Relaxed structures from a DFT study of Mg at the Σ5 (210)[001] symmetric tilt grain boundary in fcc Al

They can include metastable forms and reference structures, such as a clean host or a free molecule. Learned potentials proposed many of the starting structures, and made any amorphous part.

A bicrystal and its third vector (Al159Mg), relaxed in r2SCAN:
160
Lattice="9.9866 4.4662 -0.0001 0 8.9323 0.0002 -0.0005 0.0007 29.738" pbc="T T T"
Al 2.001 0.919 0.004
Al 0 5.392 0.004
Al 3.995 5.391 0.004
Al 7.986 5.385 0.004
Al 5.993 9.857 0.004
Al 1.997 3.57 1.277
Al 5.993 3.571 1.276
Al 0 8.038 1.277
Al 3.993 8.037 1.276
Al 7.99 8.036 1.277
Al 0 1.772 1.983
Al 1.998 6.239 1.979
Al 5.991 6.239 1.979
Al 3.996 10.705 1.979
Al 7.989 10.705 1.979
Al 0 4.469 2.923
Al 3.995 4.469 2.922
Al 7.989 4.469 2.923
Al 1.998 8.935 2.923
Al 5.991 8.936 2.922
Al 1.998 2.657 3.861
Al 0 7.123 3.862
Al 3.994 7.123 3.86
Al 7.989 7.123 3.861
Al 5.993 11.589 3.86
Al 0 0.89 4.723
Al 1.997 5.357 4.72
Al 5.992 5.356 4.72
Al 3.995 9.823 4.72
Al 7.99 9.823 4.72
Al 0 3.567 5.625
Al 3.995 3.568 5.623
Al 1.998 8.034 5.627
Al 5.992 8.034 5.623
Al 7.989 12.5 5.627
Al 1.998 1.774 6.525
Al 0 6.24 6.527
Al 3.995 6.242 6.523
Al 7.989 6.24 6.525
Al 5.992 10.708 6.523
Al 1.997 4.455 7.423
Al 5.991 4.455 7.426
Al 0 8.919 7.429
Al 3.995 8.921 7.426
Al 7.989 8.922 7.423
Al 0 2.667 8.328
Al 3.995 2.669 8.329
Al 1.996 7.137 8.329
Al 5.991 7.135 8.33
Al 7.99 11.603 8.329
Al 0 5.345 9.228
Al 3.992 5.341 9.224
Al 7.989 5.339 9.228
Al 1.997 9.805 9.228
Al 5.995 9.807 9.225
Al 5.995 3.55 10.128
Al 1.994 3.555 10.128
Al 0 8.018 10.138
Al 3.991 8.016 10.128
Al 7.993 8.021 10.128
Al 0 1.782 10.994
Al 5.989 6.249 10.992
Al 1.994 6.254 10.997
Al 3.997 10.716 10.992
Al 7.993 10.72 10.997
Al 0 4.445 11.946
Al 4.005 4.447 11.921
Al 7.988 4.434 11.934
Al 1.999 8.9 11.935
Al 5.981 8.913 11.921
Al 2.021 2.667 12.83
Al 7.966 7.133 12.83
Al 5.978 2.68 12.875
Al 0 7.127 12.899
Al 4.008 7.146 12.875
Al 0 0.856 13.587
Al 5.99 5.337 13.595
Al 2.045 5.357 13.586
Al 3.997 9.803 13.595
Al 7.941 9.823 13.586
Al 3.979 3.507 14.872
Mg 0 3.572 14.872
Al 2.018 7.988 14.873
Al 6.007 7.973 14.872
Al 7.968 12.454 14.873
Al 5.99 5.338 16.15
Al 3.996 9.804 16.15
Al 0 0.857 16.158
Al 2.045 5.358 16.159
Al 7.941 9.824 16.159
Al 0 7.128 16.846
Al 2.02 2.668 16.915
Al 5.978 2.681 16.87
Al 4.008 7.147 16.87
Al 7.965 7.134 16.914
Al 0 4.446 17.799
Al 4.005 4.448 17.824
Al 7.988 4.435 17.81
Al 1.998 8.902 17.81
Al 5.981 8.914 17.824
Al 1.993 6.255 18.748
Al 7.992 10.721 18.748
Al 0 1.784 18.751
Al 5.989 6.25 18.753
Al 3.997 10.717 18.753
Al 1.993 3.556 19.617
Al 5.995 3.551 19.617
Al 0 8.019 19.607
Al 3.991 8.017 19.617
Al 7.992 8.022 19.617
Al 0 5.346 20.517
Al 3.992 5.342 20.521
Al 7.989 5.34 20.517
Al 1.997 9.806 20.518
Al 5.994 9.809 20.521
Al 0 2.668 21.417
Al 3.995 2.67 21.415
Al 1.996 7.138 21.416
Al 5.991 7.136 21.416
Al 7.99 11.604 21.416
Al 1.997 4.456 22.322
Al 5.991 4.456 22.319
Al -0.001 8.92 22.317
Al 3.995 8.922 22.319
Al 7.989 8.923 22.322
Al 1.997 1.775 23.22
Al -0.001 6.241 23.219
Al 3.994 6.243 23.222
Al 7.989 6.241 23.22
Al 5.991 10.709 23.222
Al -0.001 3.568 24.12
Al 3.994 3.569 24.121
Al 1.997 8.035 24.118
Al 5.991 8.035 24.122
Al 7.988 12.501 24.118
Al -0.001 0.891 25.022
Al 1.997 5.358 25.025
Al 5.992 5.357 25.025
Al 3.994 9.823 25.025
Al 7.989 9.824 25.025
Al 1.997 2.658 25.884
Al -0.001 7.124 25.883
Al 3.993 7.124 25.885
Al 7.988 7.124 25.884
Al 5.992 11.59 25.885
Al -0.001 4.47 26.822
Al 3.995 4.47 26.823
Al 7.988 4.47 26.822
Al 1.997 8.936 26.822
Al 5.991 8.937 26.823
Al -0.001 1.773 27.762
Al 1.997 6.24 27.766
Al 5.99 6.24 27.766
Al 3.995 10.707 27.766
Al 7.989 10.706 27.766
Al 1.996 3.571 28.468
Al 5.993 3.572 28.469
Al -0.001 8.039 28.469
Al 3.993 8.038 28.469
Al 7.989 8.037 28.468

A bicrystal and its third vector (Al63Mg), relaxed in r2SCAN:
64
Lattice="5.992 -4.4662 0.0001 1.9973 4.4662 0 0.0003 -0.0002 29.6895" pbc="T T T"
Al 1.993 0.92 0.002
Al 5.984 0.923 0.003
Al 3.988 -0.902 1.274
Al 1.995 3.563 1.273
Al 5.99 -2.699 1.968
Al 3.99 1.767 1.975
Al 1.994 0.002 2.907
Al 5.989 0.002 2.904
Al 3.993 -1.809 3.847
Al 1.996 2.656 3.846
Al 5.991 -3.577 4.701
Al 3.995 0.892 4.702
Al 1.998 -0.891 5.595
Al 5.99 -0.891 5.594
Al 3.996 -2.685 6.494
Al 2 1.782 6.491
Al 3.996 -0.002 7.393
Al 1.998 4.462 7.388
Al 5.992 -1.788 8.293
Al 3.994 2.679 8.298
Al 1.999 0.885 9.187
Al 5.996 0.885 9.186
Al 4.004 -0.897 10.078
Al 1.992 3.569 10.077
Al 5.991 -2.665 10.947
Al 4.002 1.798 10.943
Al 2.009 -0.005 11.857
Al 5.989 -0.003 11.902
Al 3.973 -1.791 12.795
Al 2.025 2.709 12.774
Al 6.056 -3.566 13.542
Al 3.944 0.902 13.552
Al 2.015 -0.964 14.845
Mg 5.995 -0.868 14.846
Al 3.945 0.904 16.141
Al 6.057 -3.564 16.151
Al 3.973 -1.79 16.897
Al 2.026 2.711 16.918
Al 2.01 -0.003 17.837
Al 5.99 -0.001 17.791
Al 5.991 -2.663 18.746
Al 4.003 1.799 18.75
Al 4.005 -0.895 19.615
Al 1.992 3.57 19.616
Al 1.999 0.886 20.506
Al 5.997 0.886 20.507
Al 5.993 -1.787 21.401
Al 3.995 2.68 21.395
Al 3.997 -0.002 22.3
Al 1.999 4.463 22.305
Al 3.996 -2.684 23.199
Al 2.001 1.782 23.202
Al 1.999 -0.891 24.099
Al 5.991 -0.89 24.099
Al 5.991 -3.577 24.993
Al 3.996 0.892 24.991
Al 3.994 -1.81 25.847
Al 1.996 2.656 25.848
Al 1.995 0.001 26.786
Al 5.99 0.001 26.79
Al 5.99 -2.7 27.726
Al 3.991 1.767 27.718
Al 3.989 -0.902 28.42
Al 1.996 3.562 28.421

A bicrystal and its third vector (Al31Mg), relaxed in r2SCAN:
32
Lattice="3.9947 0 -0.0002 -1.9973 4.4662 -0.0006 -0.0013 -0.0044 29.9503" pbc="T T T"
Al 1.997 0.942 0.005
Al 1.997 3.578 1.281
Al 0 1.781 1.98
Al 1.997 0.011 2.924
Al 1.997 2.667 3.872
Al -0.001 0.891 4.737
Al -0.001 3.572 5.638
Al 1.996 1.781 6.536
Al 1.996 4.458 7.426
Al -0.001 2.673 8.33
Al 1.996 0.875 9.223
Al 1.996 3.555 10.122
Al -0.001 1.775 11.007
Al -0.001 4.442 11.949
Al 1.996 2.665 12.839
Al -0.001 0.884 13.64
Mg -0.002 3.534 14.978
Al -0.003 0.884 16.318
Al 1.995 2.665 17.117
Al -0.003 4.441 18.008
Al -0.003 1.774 18.951
Al 1.994 3.554 19.835
Al 1.994 0.873 20.735
Al -0.003 2.671 21.628
Al 1.994 4.455 22.53
Al 1.994 1.777 23.422
Al -0.003 3.568 24.32
Al -0.003 0.886 25.221
Al 1.994 2.662 26.086
Al 1.994 0.005 27.035
Al -0.004 1.774 27.979
Al 1.993 3.571 28.677
